MoCr$_2$Si$_6$(001) in No. 21, 12.9 Å thin film / vdW-DF-cx (remark: doubtful: it includes the strain energy of another functional's geometry) / surface formation energy 2.33 J/m^2
corundum vanadium sesquioxide(0001), 9.5 Å thin film / r²SCAN+D3(BJ)-ATM (remark: doubtful: it includes the strain energy of another functional's geometry) / surface formation energy 1.85 J/m^2